Computed values

HoMnIn4 (Pmma) / DFT-PBE / volume: 23 Å³/atom
LiFePO4 (Pnma), -2% biaxial strain in the (001) plane / DFT-PBEsol (remark: not the ground state; doubtful: the gap is so narrow that the bands may be crossed or inverted) / computed band gap: 0.1 eV
KCdI3 (Pm-3m) / DFT-r2SCAN / computed smallest direct gap: 0.674 eV
rock-salt LiBr (Fm-3m) / SCAN / formation energy: -1.8 eV/atom [experimental value: formation enthalpy -83.9 kcal/mol (NaCl type, 298 K)]
ordered PbZr0.5Ti0.5O3 (Pmm2) / LDA+U / volume: 13 Å³/atom
ordered WS0.75Se1.25 (P3m1), P3m1 configuration, 30% heteroatomic pairs / DFT-PBE (remark: doubtful: it includes the strain energy of another functional's geometry) / formation energy: -0.7 eV/atom
ordered In0.25Ga0.75Te0.5Se0.5 (P3m1) / SevenNet-0+D3(BJ) (machine-learned potential) / lowest optical phonon at the zone centre (negative if imaginary): 14.95 cm⁻¹
HgPbSeTe (R3m) / LAK / hole mass (harmonic mean over directions): 0.754 m_e